Computed values

| Compound | Space group | System | Theory | Calculated bandgap [eV] |
|---|---|---|---|---|
| TiPBr | P3m1 | sheet, 2 layers | rVV10 | 0.92 |